Calculated properties

| Crystal | Case | Functional | Remark | Net p spin on the atom (in its PAW sphere) [electrons] |
|---|---|---|---|---|
| monoclinic HfO2 | Hg incorporated on the Hf sublattice (Hg_Hf), charge -3, spin 1/2, about C1 symmetry, nucleus: O with 3 Hf at 2.03 to 2.15 Å, 2.55 Å from the atom with the most spin | HSE | this charge is never the stable one | 0.023 |